Relaxed structures from a DFT study of interstitial Ta in InAlP2 (P-4m2)

They can include metastable forms and reference structures, such as a clean host or a free molecule. Learned potentials proposed many of the starting structures, and made any amorphous part.

A periodic cell (Al24In24P48Ta, charge +5), relaxed in r2SCAN:
97
Lattice="0 8.0328 11.3876 8.0328 -12.0491 0 8.0328 12.0491 0" pbc="T T T"
In 4.06 -4.038 0
In 8.043 -4.002 0.001
In 12.021 -4.037 0
In 4.058 0.001 0
In 8.041 -0.001 0.011
In 12.022 0.003 0
In 8.039 4.006 0.016
P 8.038 -10.061 1.544
P 4.073 -2.008 1.53
P 12.005 -2.006 1.529
P 4.074 2.014 1.522
P 12.004 2.014 1.524
P 4.024 6.025 1.549
P 12.056 6.025 1.55
P 8.034 10.072 1.544
P 8.04 -6.033 1.565
P 8.037 -2.009 1.553
P 8.037 2.004 1.555
P 8.039 6.033 1.574
Al 6.017 -6.004 2.835
Al 10.061 -6.004 2.834
Al 2.171 2.17 2.842
Al 13.907 2.168 2.843
Al 6.015 6.005 2.841
Al 10.061 6.003 2.84
Al 5.874 9.887 2.848
Al 10.2 9.889 2.847
Ta 8.04 12.054 2.846
Al 6.057 -2.024 2.864
Al 10.017 -2.026 2.861
Al 6.056 2.032 2.861
Al 10.018 2.032 2.861
P 6.044 -4.02 4.142
P 10.037 -4.021 4.141
P 1.992 0.008 4.144
P 6.038 0.005 4.123
P 10.046 0.004 4.121
P 14.084 0.005 4.14
P 6.049 4.021 4.146
P 10.029 4.021 4.146
P 2.021 4.064 4.173
P 14.061 4.065 4.172
P 6.03 7.988 4.174
P 10.046 7.989 4.17
In 8.04 -8.001 5.697
In 8.04 -4.016 5.69
In 8.042 0.007 5.704
In 4.064 4.047 5.693
In 8.039 4.022 5.711
In 12.018 4.048 5.687
In 3.989 8.008 5.692
In 8.039 8 5.709
In 12.088 8.008 5.689
In 4.232 0.009 5.85
In 11.845 0.006 5.856
In 8.037 12.054 6.006
P 8.039 -6.013 7.243
P 8.038 -2.012 7.231
P 8.04 2.009 7.24
P 4.04 6.026 7.247
P 12.04 6.026 7.244
P 4.048 10.001 7.248
P 12.028 10.004 7.243
P 4.015 2.056 7.256
P 12.066 2.061 7.255
P 8.039 6.019 7.258
P 8.037 9.965 7.302
P 8.038 14.144 7.305
Al 6.03 -1.998 8.499
Al 10.043 -1.998 8.501
Al 6.045 2.03 8.54
Al 10.037 2.031 8.534
Al 2.025 6.013 8.494
Al 6.037 6.025 8.549
Al 10.04 6.026 8.547
Al 14.053 6.012 8.493
Al 6.019 10.038 8.592
Al 10.055 10.039 8.59
Al 6.008 14.059 8.578
Al 10.067 14.056 8.575
P 5.987 -0.01 9.811
P 10.095 -0.007 9.806
P 2.066 4.04 9.831
P 6.044 4.019 9.84
P 10.039 4.018 9.836
P 14.018 4.042 9.835
P 2.101 8.034 9.783
P 6.044 8.026 9.846
P 10.037 8.028 9.844
P 13.977 8.033 9.78
P 6.044 12.055 9.847
P 10.035 12.055 9.847
In 8.037 -4.008 11.072
In 8.044 0.214 11.205
In 8.045 15.861 11.225
In 4.041 12.078 11.381
In 12.036 12.078 11.382

A periodic cell (Al24In24P48Ta, atomic moments summing to 0.6 μB), relaxed in r2SCAN:
97
Lattice="0 8.0328 11.3876 8.0328 -12.0491 0 8.0328 12.0491 0" pbc="T T T"
In 8.075 -8.079 0.04
In 4.018 -3.999 0.028
In 8.048 -4.03 0.013
In 12.06 -4.032 0.014
In 8.105 -0.002 0.044
In 12 -0.001 0.046
In 4.006 3.974 0.038
In 8.046 4.014 0.011
In 12.064 4.017 0.008
In 8.06 8.046 0.029
Ta 2.021 0.015 1.423
P 8.13 -10.078 1.618
P 8.05 -6.038 1.561
P 3.997 -2.026 1.625
P 8.049 -2.023 1.565
P 12.052 -2.022 1.567
P 3.946 1.981 1.62
P 8.037 2.011 1.569
P 12.072 2.015 1.568
P 4.026 6.009 1.562
P 8.042 6.02 1.562
P 12.066 6.023 1.561
P 8.066 10.024 1.627
Al 6.002 1.986 2.849
Al 14.107 1.984 2.849
Al 6.042 -6.033 2.857
Al 10.053 -5.984 2.863
Al 6.029 -2.009 2.855
Al 10.05 -2.007 2.872
Al 10.054 2.004 2.859
Al 6.031 6.016 2.858
Al 10.053 5.998 2.853
Al 10.043 9.887 2.912
Al 6.036 10.039 2.858
Al 2.017 2.204 2.984
P 6.047 -4.023 4.147
P 2.016 0.022 4.066
P 6.051 -0.008 4.143
P 14.055 -0.009 4.144
P 6.035 3.999 4.139
P 10.055 3.999 4.15
P 14.079 4 4.14
P 10.055 -3.998 4.175
P 10.056 0.003 4.156
P 6.025 8.025 4.151
P 10.053 7.953 4.225
P 2.03 4.134 4.26
In 4.014 0.018 5.642
In 8.039 -4.02 5.715
In 8.048 -0.001 5.708
In 12.064 0 5.711
In 4.073 4.026 5.749
In 8.042 3.997 5.688
In 12.067 3.996 5.687
In 16.047 4.028 5.745
In 4.035 8.027 5.721
In 8.014 8.019 5.724
In 12.093 8.024 5.723
In 8.054 12.062 5.651
P 8.049 5.995 7.247
P 12.057 5.998 7.244
P 8.054 10.061 7.225
P 12.048 10.067 7.221
P 8.042 -6.014 7.285
P 8.044 -2.008 7.258
P 4.029 1.989 7.257
P 8.041 2.004 7.258
P 12.063 2.006 7.26
P 4.035 6.031 7.289
P 4.029 10.042 7.261
P 8.042 14.042 7.255
Al 6.016 -1.962 8.514
Al 6.056 5.98 8.538
Al 10.052 6.006 8.547
Al 14.05 5.98 8.535
Al 6.053 10.088 8.516
Al 10.051 10.053 8.535
Al 10.05 14.054 8.549
Al 10.053 -2.013 8.563
Al 6.035 1.995 8.56
Al 10.051 2 8.552
Al 2.022 6.033 8.585
Al 6.037 14.046 8.559
P 10.056 -0.006 9.845
P 2.022 4.011 9.848
P 10.055 4.006 9.847
P 2.03 8.042 9.847
P 6.184 8.038 9.765
P 10.053 8.033 9.82
P 13.923 8.035 9.766
P 10.053 12.047 9.846
P 6.055 -0.006 9.867
P 6.033 4.003 9.859
P 14.076 4.004 9.86
P 6.024 12.047 9.865
In 4.251 7.997 11.241
In 15.873 7.983 11.224

A periodic cell (Al24In24P48Ta, charge +2, atomic moments summing to 1.8 μB), relaxed in r2SCAN:
97
Lattice="0 8.0328 11.3876 8.0328 -12.0491 0 8.0328 12.0491 0" pbc="T T T"
In 8.115 -0.009 0.033
In 11.98 -0.009 0.032
Ta 2.013 -0.006 1.422
P 8.038 -6.053 1.545
P 8.031 -2.029 1.549
P 8.03 2.007 1.549
P 12.065 2.008 1.548
P 4.027 5.998 1.544
P 8.035 6.028 1.543
P 12.061 6.028 1.543
P 8.096 -10.105 1.56
P 3.971 -1.965 1.557
P 12.063 -2.028 1.55
P 3.969 1.946 1.56
P 8.092 10.086 1.557
Al 6.032 -6.039 2.841
Al 10.048 -5.994 2.827
Al 10.045 -2.018 2.849
Al 10.046 1.987 2.842
Al 6.029 6.012 2.841
Al 10.047 5.968 2.821
Al 6.026 -1.998 2.852
Al 6.025 1.98 2.854
Al 14.069 1.975 2.851
Al 6.034 10.051 2.852
Al 2.016 2.181 2.982
Al 10.048 9.857 2.981
P 6.03 -4.021 4.121
P 10.05 -4.014 4.142
P 2.015 -0.004 4.094
P 6.054 -0.01 4.146
P 10.05 -0.014 4.138
P 14.043 -0.013 4.148
P 6.022 3.999 4.129
P 10.049 3.982 4.124
P 14.079 3.995 4.125
P 6.035 8.03 4.124
P 2.018 4.12 4.231
P 10.049 7.908 4.214
In 8.035 -4.017 5.68
In 4.048 0.011 5.667
In 8.062 -0.013 5.709
In 12.035 -0.014 5.712
In 4.063 4.026 5.738
In 8.043 3.98 5.666
In 12.057 3.98 5.663
In 16.038 4.026 5.735
In 4.028 8.028 5.682
In 8.002 8.008 5.716
In 12.098 8.009 5.715
In 8.016 12.058 5.669
P 4.025 1.993 7.242
P 8.035 1.998 7.244
P 12.063 1.999 7.246
P 8.046 5.981 7.222
P 12.051 5.981 7.22
P 8.053 10.05 7.207
P 12.037 10.052 7.206
P 8.039 14.042 7.24
P 8.043 -6.004 7.262
P 8.048 -2.03 7.253
P 4.022 6.043 7.268
P 4.014 10.017 7.255
Al 6.009 -1.962 8.486
Al 6.033 1.99 8.547
Al 10.047 2.007 8.528
Al 6.052 5.96 8.505
Al 10.048 5.995 8.527
Al 14.044 5.964 8.502
Al 10.044 10.046 8.526
Al 6.047 10.088 8.491
Al 6.031 14.044 8.548
Al 10.047 14.037 8.531
Al 10.046 -2.018 8.567
Al 2.014 6.015 8.57
P 6.221 8.028 9.713
P 13.875 8.028 9.714
P 6.037 -0.015 9.85
P 10.049 -0.006 9.826
P 2.021 3.999 9.826
P 6.027 3.998 9.85
P 10.049 4.002 9.833
P 14.073 4.004 9.85
P 10.047 8.023 9.797
P 6.028 12.038 9.849
P 10.049 12.039 9.83
P 2.018 8.024 9.937
In 4.309 8.024 11.194
In 15.791 8.024 11.188
In 8.06 -0.023 11.383
In 4.008 4.017 11.384
In 8.046 3.995 11.385
In 12.053 3.997 11.385
In 4.006 12.027 11.381
In 8.046 12.046 11.384
In 12.051 12.047 11.384
In 8.065 16.067 11.383

A periodic cell (Al24In24P48Ta, charge +4, atomic moments summing to 0.5 μB), relaxed in r2SCAN with forces of up to 0.13 eV/Å left:
97
Lattice="0 8.0328 11.3876 8.0328 -12.0491 0 8.0328 12.0491 0" pbc="T T T"
In 8.044 -0.005 0.002
In 8.039 4.006 0
P 8.048 -10.064 1.527
P 4.057 -2 1.525
P 8.036 -2.016 1.541
P 12.005 -2 1.528
P 4.075 2.017 1.521
P 8.044 2.005 1.54
P 12.016 2.018 1.526
P 4.027 6.028 1.541
P 12.055 6.028 1.539
P 7.999 10.007 1.523
P 8.042 -6.033 1.554
P 8.042 6.026 1.559
Al 6.017 -6.001 2.825
Al 10.062 -6.005 2.828
Al 6.049 -2.02 2.847
Al 2.161 2.138 2.845
Al 6.021 6.016 2.836
Al 10.059 6.014 2.835
Al 5.923 9.908 2.797
Al 10.149 9.937 2.815
Ta 8.049 12.055 2.835
Al 10.016 -2.022 2.851
Al 6.062 2.031 2.85
Al 10.023 2.026 2.852
Al 13.914 2.134 2.878
P 6.041 -4.016 4.131
P 10.037 -4.019 4.135
P 6.047 0.005 4.114
P 10.038 0.001 4.12
P 6.055 4.023 4.136
P 10.033 4.021 4.135
P 10.045 8.012 4.144
P 2.006 -0.002 4.175
P 14.071 0.022 4.157
P 2.024 4.056 4.158
P 14.063 4.07 4.16
P 6.027 8.007 4.156
In 8.042 -8 5.689
In 8.038 -4.014 5.681
In 8.043 0.011 5.699
In 4.065 4.032 5.681
In 8.045 4.022 5.703
In 12.024 4.032 5.682
In 4 8.01 5.683
In 8.04 8.008 5.69
In 12.076 8.009 5.674
In 4.206 -0.015 5.809
In 11.897 -0.029 5.798
In 8.043 12.082 5.977
P 8.041 -6.011 7.236
P 8.039 -2.01 7.225
P 4.02 2.033 7.235
P 8.043 2.011 7.238
P 12.068 2.029 7.23
P 4.042 6.017 7.231
P 8.043 6.024 7.245
P 12.042 6.02 7.229
P 4.037 9.995 7.249
P 12.035 9.999 7.239
P 8.036 9.98 7.283
P 8.04 14.154 7.307
Al 6.033 -2.003 8.497
Al 10.04 -2.003 8.502
Al 6.041 2.026 8.529
Al 10.047 2.024 8.523
Al 2.03 6.007 8.485
Al 6.039 6.023 8.536
Al 10.045 6.024 8.538
Al 14.05 6.007 8.489
Al 6.019 10.032 8.575
Al 10.052 10.035 8.572
Al 6.004 14.058 8.565
Al 10.075 14.054 8.561
P 5.991 -0.011 9.804
P 10.088 -0.01 9.805
P 2.07 4.031 9.815
P 6.042 4.017 9.829
P 10.047 4.014 9.825
P 14.029 4.035 9.828
P 2.094 8.025 9.777
P 6.045 8.023 9.838
P 10.042 8.027 9.837
P 13.988 8.028 9.776
P 6.04 12.05 9.833
P 10.04 12.049 9.835
In 8.042 -4.067 11.102
In 8.039 0.182 11.221
In 8.058 15.896 11.245
In 4.054 4.005 11.381
In 8.046 4.024 11.373
In 12.032 4.008 11.384
In 4.056 8.037 11.38
In 12.027 8.038 11.384
In 4.042 12.077 11.376
In 12.039 12.073 11.377

A periodic cell (Al12In12P24Ta, charge +3, atomic moments summing to 1.2 μB), relaxed in r2SCAN with forces of up to 0.10 eV/Å left:
49
Lattice="-4.0164 -8.0328 -5.6938 4.0164 -8.0328 5.6938 -8.0328 4.0164 5.6938" pbc="T T T"
Al -5.963 -6.065 -2.784
P -1.743 -4.044 -1.702
P -1.95 -12.059 -1.587
P -5.966 -8.093 -1.566
P -1.966 -8.057 -1.534
P -5.967 -4.038 -1.365
In -3.601 -4.061 -0.168
In -8.343 -4.036 -0.211
In -3.94 -12.066 -0.013
In -0.011 -12.082 0.027
In -3.981 -8.107 0
In 0.003 -8.076 0.028
In -7.913 -8.044 0.01
In -0.089 -0.003 0.047
Ta -5.983 -4.062 1.372
P 0.034 -6.051 1.533
P -7.915 -5.966 1.544
P -4.014 -6.017 1.532
P -7.918 -2.114 1.527
P -4.021 -2.096 1.533
P 0.042 -14.067 1.589
P -3.966 -10.086 1.583
P 0.027 -10.087 1.572
P 0.048 -2.014 1.551
Al -6.023 -10.063 2.765
Al -1.959 -6.023 2.842
Al -9.972 -2.106 2.815
Al -1.952 -2.072 2.848
Al -1.969 -10.044 2.898
Al -9.997 -6.019 2.859
Al -5.936 -6.224 2.985
Al -5.976 -1.893 2.982
P -6.223 -12.076 4.013
P 1.996 -8.056 4.137
P -1.984 -8.028 4.128
P -5.988 -4.061 4.098
P -1.937 -4.046 4.134
P -6.007 -8.176 4.207
P -5.932 0.079 4.182
In -3.947 -8.076 5.683
In 0 -8.024 5.695
In -3.921 -4.03 5.657
In -7.912 -0.011 5.746
P -3.989 -6.048 7.178
P -4.023 -2.027 7.204
P 0.075 -6.026 7.267
Al -1.981 -6.051 8.451
Al -5.97 -5.995 8.487
Al -6.009 -2.027 8.542

A periodic cell (Al12In12P24Ta, charge +3, atomic moments summing to 1 μB), relaxed in r2SCAN with forces of up to 0.14 eV/Å left:
49
Lattice="-4.0164 -8.0328 -5.6938 4.0164 -8.0328 5.6938 -8.0328 4.0164 5.6938" pbc="T T T"
Al -2.017 -10.067 -2.852
Al -5.978 -6.09 -2.912
Al -2.022 -6.072 -2.851
P -2.031 -12.065 -1.576
P -1.995 -8.057 -1.583
P -6.031 -8.047 -1.587
P -1.926 -4.045 -1.614
P -6.023 -4.029 -1.548
In -8.167 -4.244 -0.09
In -3.861 -4.206 -0.062
In -0.037 -12.048 -0.04
In -4.005 -8.064 -0.044
In -0.018 -8.049 -0.005
P -7.952 -2.022 1.436
P 0.037 -14.054 1.507
P 0.015 -10.06 1.527
P -4.019 -10.041 1.537
P 0.015 -6.056 1.545
P -4.079 -2.014 1.529
P 0.022 -2.017 1.516
P -8.04 -6.074 1.555
P -4.004 -6.085 1.564
Al -1.993 -10.058 2.729
Al -6.026 -10.038 2.804
Al 1.989 -10.047 2.836
Al -6.032 -6.005 2.816
Al -1.975 -5.976 2.797
Al -1.928 -2.02 2.831
Al -5.99 -2.018 2.993
P -6.073 -12.054 4.071
P -6.085 -8.028 4.074
P 2.042 -8.035 4.102
P -2.035 -4.016 4.121
P -2.02 -8.058 4.161
P -6.04 -4.046 4.15
P -6.015 0.007 4.154
In -4.18 -7.854 5.643
Ta -1.975 -10.054 5.665
In 0.142 -7.853 5.669
In -4.024 -3.995 5.687
In -0.006 -3.988 5.658
In -8.004 -0.026 5.715
In -3.996 -0.035 5.685
In -8.026 4.001 5.682
P -4.014 -2.014 7.23
P -4.026 -5.986 7.255
P 0.006 -5.964 7.268
Al -2.022 -6.056 8.527
Al -6.011 -2.002 8.516

A periodic cell (Al12In12P24Ta, charge +1, atomic moments summing to 1 μB), relaxed in r2SCAN with forces of up to 0.17 eV/Å left:
49
Lattice="-4.0164 -8.0328 -5.6938 4.0164 -8.0328 5.6938 -8.0328 4.0164 5.6938" pbc="T T T"
Al -5.916 -6.176 -2.946
Al -2.034 -10.104 -2.845
Al -2.043 -6.068 -2.795
P -5.769 -4.106 -1.758
P -1.965 -12.13 -1.613
P -6.074 -8.106 -1.596
P -2.036 -8.107 -1.549
P -2.059 -4.056 -1.53
In -4.074 -8.052 -0.062
In -0.038 -4.077 -0.009
In -0.055 -0.117 0.048
In -4.012 -4.056 0.095
In -8.134 -4.023 0.159
P 0.06 -14.138 1.486
P -4.016 -10.164 1.495
P 0.047 -10.078 1.463
P -0.018 -6.09 1.527
P -8.075 -6.091 1.576
P -4.056 -6.113 1.555
P -0.03 -2.103 1.579
P -8.077 -2.007 1.629
P -4.057 -2.007 1.559
Al -1.92 -10.043 2.739
Al -6.173 -10.055 2.771
Al -6.064 -6.085 2.843
Al -2.026 -6.112 2.802
Al -2.046 -2.086 2.831
Al -6.053 -2.041 2.858
Ta -4.031 -12.095 3.152
P -6.398 -12.101 3.895
P -6.056 -8.111 4.083
P -2.048 -8.112 4.094
P 2.011 -8.09 4.103
P -6.046 -4.066 4.085
P -2.079 -4.107 4.079
P -6.084 -0.026 4.113
In 0 -4.084 5.493
In -4.07 -8.17 5.626
In -0.023 -8.118 5.595
In -8.026 -4.049 5.646
In -4.081 0.019 5.631
In -8.026 -8.1 5.666
In -4.062 -4.094 5.654
P -4.093 -6.141 7.122
P -4.075 -2.03 7.101
P -0.018 -6.051 7.228
Al -6.03 -6.094 8.518
Al -2.168 -6.127 8.47
Al -6.019 -2.082 8.477

A periodic cell (Al12In12P24Ta, charge -1), relaxed in r2SCAN with forces of up to 0.15 eV/Å left:
49
Lattice="-4.0164 -8.0328 -5.6938 4.0164 -8.0328 5.6938 -8.0328 4.0164 5.6938" pbc="T T T"
Al -6.177 -6.221 -2.909
Al -2.041 -10.047 -2.822
P -6.252 -4.27 -1.748
P -1.728 -4.195 -1.711
P -2.089 -12.06 -1.59
P -6.005 -8.066 -1.452
P -2.031 -8.071 -1.542
In -8.03 -8.025 0.049
In -0.036 -7.923 0.002
In -7.992 -4.061 0.011
In -3.996 -12.044 0.087
In -3.993 -7.941 0.074
In -0.014 -3.924 0.109
In -4.065 -3.707 0.177
P 0.102 -10.062 1.343
P -7.973 -2.042 1.506
P -0.034 -13.915 1.623
P -3.918 -10.001 1.578
P -8.047 -6.026 1.612
P -0.027 -5.974 1.604
P -4.022 -5.896 1.569
P -0.038 -1.883 1.597
P -4.032 -1.826 1.799
Al -5.943 -10.054 2.827
Al -9.96 -2.118 2.802
Al 1.986 -9.949 2.933
Al -6.013 -5.994 2.866
Al -2.047 -5.96 2.9
Al 2.003 -6.011 2.851
Al -1.936 -10 3.004
Al -6.073 -1.953 2.957
Al -1.986 -1.989 2.972
Ta 0.046 -11.702 3.197
P -5.994 -12.044 4.148
P -5.946 -8.04 4.085
P -2.082 -7.954 4.163
P 2.01 -7.959 4.175
P -6.039 -3.993 4.184
P -1.997 -3.994 4.21
P -6.049 0.045 4.242
In -8.024 -7.985 5.483
In -0.049 -8.136 5.618
In -8.002 -11.925 5.686
In -4.021 -3.998 5.734
In -4.047 -7.982 5.772
P -0.105 -6.112 7.168
P -4.043 -5.978 7.309
P -3.996 -1.999 7.289
Al -2.022 -6.03 8.563

A periodic cell (Al12In12P24Ta, charge -1), relaxed in r2SCAN with forces of up to 0.16 eV/Å left:
49
Lattice="-4.0164 -8.0328 -5.6938 4.0164 -8.0328 5.6938 -8.0328 4.0164 5.6938" pbc="T T T"
Ta -3.47 -8.071 -3.341
Al -6.177 -5.78 -2.767
P -5.845 -7.988 -1.707
P -1.949 -12.076 -1.582
P -2.034 -4.027 -1.564
P -1.976 -8.069 -1.399
P -6.325 -3.91 -1.357
In -7.88 -8.036 -0.076
In -4.142 -4.001 -0.11
In -3.969 -12.025 -0.045
In -3.972 -7.988 0.111
In -9.028 -4.004 0.702
P -0.021 -10.081 1.544
P -3.988 -10.043 1.526
P -7.833 -6.111 1.532
P 0.045 -6.009 1.503
P -4.004 -2.014 1.505
P -3.955 -5.94 1.563
P -0.107 -2.285 1.637
P -7.902 -1.898 1.589
P -0.188 -13.846 1.698
Al -9.858 -6.115 2.747
Al -9.944 -1.939 2.738
Al -5.978 -10.051 2.787
Al -1.945 -5.994 2.815
Al -2.061 -2.096 2.827
Al -5.937 -2 2.841
Al -2.018 -10.102 2.895
Al -5.912 -6.041 2.869
P -5.866 -12.071 3.943
P 1.989 -8.041 4.016
P -5.95 -8.071 4.13
P -1.943 -8.012 4.081
P -5.967 -4.021 4.14
P -5.912 0.014 4.1
P -2.006 -4.04 4.178
In -3.919 -8.044 5.643
In -7.984 -0.044 5.563
In -7.972 -8.041 5.651
In 0.057 -8.035 5.665
In -3.987 -4.051 5.724
In -7.918 -4.043 5.737
P -4.034 -6.062 7.227
P -0.025 -6.022 7.166
P -3.967 -1.999 7.193
Al -1.997 -6.045 8.44
Al -6.041 -6.075 8.496
Al -5.985 -1.99 8.471
In -3.932 -4.027 11.051

A periodic cell (Al12In12P24Ta, charge +2, atomic moments summing to 1.5 μB), relaxed in r2SCAN with forces of up to 0.11 eV/Å left:
49
Lattice="-4.0164 -8.0328 -5.6938 4.0164 -8.0328 5.6938 -8.0328 4.0164 5.6938" pbc="T T T"
Al -6.017 -6.025 -2.828
P -2.039 -7.999 -1.58
P -6.016 -4.012 -1.568
P -2.058 -4.007 -1.612
P -1.995 -12.027 -1.512
P -6.028 -8.012 -1.527
In -8.037 -8.011 0.012
In -4.012 -8.025 -0.01
In -8.007 -4.001 -0.003
In -4.019 -4.012 -0.012
In -3.969 -12.038 0.223
P -0.017 -14.083 1.537
P -0.011 -9.992 1.53
P 0.007 -6.124 1.511
P -8.009 -6.009 1.546
P -4.019 -6.017 1.524
P -8.031 -2.001 1.541
P -4.028 -2.003 1.521
P 0.006 -1.897 1.517
P -4.001 -9.975 1.591
Al -2.052 -6.124 2.798
Al -6.004 -6.03 2.827
Al -9.995 -5.94 2.807
Ta -0.036 -4.012 2.812
Al -10.039 -2.002 2.803
Al -6.024 -1.99 2.814
Al -2.067 -1.895 2.807
Al -6.009 -10.025 2.861
Al -1.993 -10.031 2.864
P -5.976 -12.043 4.111
P -6.008 -8.017 4.132
P 1.983 -8.045 4.117
P -5.976 -4.006 4.083
P -5.997 0 4.125
P -2.004 -8.042 4.158
P -1.997 -4.011 4.202
In -8.018 -4.091 5.542
In -8.06 0.01 5.528
In -8.016 -11.953 5.554
In -7.932 -8.023 5.749
In -4.009 -8.03 5.693
In 0.003 -8.023 5.685
In -4.105 -4.006 5.767
P -4.008 -6.029 7.247
P 0.005 -6.071 7.284
P -3.99 -1.978 7.255
Al -6.028 -6.013 8.504
Al -2.012 -6.021 8.544
Al -5.983 -2.063 8.516

A periodic cell (Al12In12P24Ta, charge +5), relaxed in HSE06 with forces of up to 0.17 eV/Å left:
49
Lattice="-4.0164 -8.0328 -5.6938 4.0164 -8.0328 5.6938 -8.0328 4.0164 5.6938" pbc="T T T"
Al -6.179 -5.879 -2.853
Ta -4.016 -8.035 -2.849
P -6.007 -8.041 -1.551
P -2.022 -8.028 -1.551
P -2.05 -12.101 -1.543
P -6.022 -3.987 -1.517
P -2.04 -3.966 -1.545
In -8.029 -3.985 0.015
In -4.029 -4.023 0.006
In -4.02 -8.033 0.296
P -0.007 -14.077 1.545
P -7.969 -5.987 1.54
P -7.984 -1.989 1.529
P -4.053 -2.008 1.515
P 0.006 -1.994 1.543
P -4.018 -10.119 1.587
P -0.03 -10.095 1.585
P -4.021 -5.953 1.601
P -0.022 -5.969 1.578
Al -6.029 -10.038 2.848
Al -9.897 -6.162 2.841
Al -2.157 -2.16 2.839
Al -9.897 -1.864 2.826
Al -2.027 -10.029 2.886
Al -6.011 -6.039 2.9
Al -2.021 -6.042 2.884
Al -6.014 -2.02 2.856
P -5.944 -12.048 4.108
P -5.968 -8.06 4.144
P -2.003 -8.036 4.145
P 1.919 -8.038 4.085
P -6.054 -4.017 4.139
P -5.948 0.026 4.094
P -2.023 -4.052 4.17
In -8.007 -7.857 5.53
In -7.992 -0.178 5.515
In -3.981 -8.007 5.695
In -0.024 -8.039 5.685
In -4.042 -4.045 5.689
In -0.029 -4.017 5.689
In -4.176 -0.023 5.849
In -7.844 -4.02 5.865
P -4.011 -6.024 7.229
P -0.035 -6.033 7.197
P -3.996 -2.064 7.242
Al -5.997 -6.02 8.492
Al -2.017 -6.002 8.499
Al -6.005 -2.02 8.505
In -4.025 -4.017 11.078

A periodic cell (Al12In12P24Ta, charge +4, net moment 1 μB), relaxed in HSE06:
49
Lattice="-4.0164 -8.0328 -5.6938 4.0164 -8.0328 5.6938 -8.0328 4.0164 5.6938" pbc="T T T"
Ta -4.019 -8.006 -2.867
Al -6.161 -5.88 -2.848
P -2.066 -12.082 -1.574
P -2.008 -8.052 -1.554
P -6.022 -7.986 -1.552
P -2.03 -3.973 -1.559
P -6.02 -3.959 -1.537
In -8.023 -3.979 0.005
In -4.021 -4.005 -0.012
In -4.013 -8.008 0.258
P 0.012 -14.04 1.51
P -7.987 -5.984 1.529
P -7.987 -1.983 1.525
P -4.055 -1.995 1.508
P -0.038 -1.988 1.517
P -4.023 -10.09 1.572
P -0.03 -10.083 1.553
P -4.027 -5.936 1.589
P -0.025 -5.931 1.554
Al -6.032 -10.026 2.842
Al -9.927 -6.117 2.833
Al -2.131 -2.123 2.807
Al -6.014 -2.01 2.846
Al -9.928 -1.872 2.798
Al -2.021 -10.004 2.864
Al -6.027 -6.015 2.888
Al -2.021 -6.003 2.868
P -5.947 -12.041 4.1
P -5.982 -8.039 4.133
P -2.011 -8.007 4.128
P 1.916 -8.035 4.076
P -6.072 -4 4.146
P -5.925 0.028 4.09
P -2.04 -4.015 4.162
In -8.036 -7.894 5.527
In -7.975 -0.093 5.52
In -3.99 -8.001 5.686
In -0.031 -8.025 5.677
In -4.053 -4.033 5.689
In -0.034 -3.995 5.671
In -7.917 -3.988 5.837
In -4.115 -0.023 5.823
P -4.01 -6.019 7.228
P -0.021 -6.01 7.184
P -4.011 -2.054 7.25
Al -6.011 -6.023 8.483
Al -2.003 -6.001 8.492
Al -6.027 -2.011 8.502
In -4.028 -4.004 11.086

A periodic cell (Al12In12P24Ta, charge +3, net moment 2 μB), relaxed in HSE06:
49
Lattice="-4.0164 -8.0328 -5.6938 4.0164 -8.0328 5.6938 -8.0328 4.0164 5.6938" pbc="T T T"
Ta -4.034 -8.041 -2.853
Al -6.096 -5.899 -2.905
P -2.038 -4.002 -1.56
P -2.042 -12.095 -1.55
P -6.014 -8.066 -1.52
P -1.973 -8.068 -1.509
P -6.027 -4.01 -1.525
In -8.033 -3.99 0.016
In -4.02 -4.038 -0.008
In -8.11 -8.026 0.112
In -3.945 -8.066 0.238
P -0.012 -13.984 1.501
P -0.022 -10.054 1.547
P -4.055 -2.028 1.522
P -0.025 -2.005 1.523
P -4.014 -10.123 1.595
P -7.993 -5.985 1.558
P -4.012 -5.986 1.579
P -0.017 -5.932 1.57
P -8.024 -2.003 1.552
Al -2.133 -2.145 2.843
Al -10 -1.941 2.815
Al -6.03 -10.042 2.852
Al -2.006 -10.049 2.876
Al -9.925 -6.106 2.887
Al -6.008 -6.03 2.88
Al -2.016 -6.041 2.876
Al -6.028 -2.028 2.85
P -5.975 -12.053 4.122
P -5.969 -8.045 4.134
P -2.004 -8.046 4.144
P 1.929 -8.041 4.084
P -5.944 0.006 4.106
P -2.019 -4.056 4.175
P -6.039 -4.019 4.151
In -7.998 -0.076 5.544
In -8.005 -7.906 5.562
In -0.016 -8.052 5.69
In -3.99 -8.027 5.705
In -4.033 -4.04 5.703
In -0.012 -4.032 5.695
In -7.917 -3.962 5.811
P -4.017 -6.032 7.239
P -0.027 -6.046 7.215
P -4.003 -2.041 7.241
Al -6.018 -6.039 8.503
Al -2.015 -6.02 8.516
Al -6.018 -2.013 8.509
In -4.043 -3.922 11.151

A periodic cell (Al12In12P24Ta, charge +2, net moment 3 μB), relaxed in HSE06:
49
Lattice="-4.0164 -8.0328 -5.6938 4.0164 -8.0328 5.6938 -8.0328 4.0164 5.6938" pbc="T T T"
Al -5.988 -6.106 -2.882
Al -1.997 -10.222 -2.686
Al -1.988 -5.859 -2.686
P -5.811 -4.028 -1.694
P -2.018 -8.046 -1.583
P -2.012 -12.179 -1.453
P -6.039 -8.036 -1.519
P -1.967 -3.892 -1.467
In -7.727 -4.026 -0.2
In -4.042 -8.04 0.008
In -3.967 -4.005 0.067
Ta -10.038 -4.02 1.42
P -0.008 -10.047 1.487
P -8.098 -5.968 1.55
P -4.034 -6.037 1.547
P -0.034 -6.021 1.516
P -8.094 -2.069 1.549
P 0.09 -14.143 1.557
P -4.032 -10.044 1.555
P -4.017 -1.992 1.571
P 0.075 -1.936 1.578
Al -1.998 -9.997 2.793
Al -6.044 -5.996 2.842
Al -2.028 -6.02 2.847
Al -6.038 -2.037 2.847
Al -6.024 -10.035 2.883
Al -1.995 -1.98 2.861
P 1.796 -8.037 4.028
P -6.032 -8.013 4.123
P -2.052 -8.033 4.14
P -6.005 -4.016 4.142
P -2.001 -4.005 4.122
P -6.021 -0.021 4.133
P -6.001 -12.05 4.252
In 3.743 -8.047 5.471
In -7.98 -8.082 5.706
In -4.054 -8.043 5.693
In -0.104 -8.024 5.736
In -8.003 -4.007 5.656
In -3.993 -4.014 5.688
In -0.049 -4.027 5.727
In -7.957 0.038 5.731
In -4.044 0.001 5.705
P -3.987 -6.028 7.239
P -4.002 -2.011 7.248
P 0.001 -6.021 7.273
Al -6.032 -6.03 8.456
Al -6.047 -2.003 8.467
Al -2 -6.031 8.586
